Compound & Space group & Case & Method & Result \\
\hline
ordered Mg0.5Zn0.5O & Cm & -3% biaxial strain in the (001) plane, other dimensions held & rigid-ion Morse (force field) & energy relative to the unstrained cell 22.90 meV/atom; mean in-plane stress, positive in tension -11.06 GPa \\
ordered CdS0.5Se0.5 & P-4m2 & +2.4% shear strain between [100] and [001] & Stillinger-Weber (force field) & energy relative to the unstrained cell 1.924 meV/atom; shear stress 0.976 GPa \\
Al4RuCuNbTi & P-4m2 & +3% uniaxial strain along [100] & PET-OMAD-S (machine-learned potential) & energy relative to the unstrained cell 1.320 meV/atom; uniaxial stress, positive in tension 0.552 GPa \\
ordered In0.5Ga0.5Se & P63mc & -1.5% biaxial strain in the (0001) plane, other dimensions held & PET-OMat-S+D3(BJ) (machine-learned potential) & energy relative to the unstrained cell 3.784 meV/atom; mean in-plane stress, positive in tension -1.538 GPa \\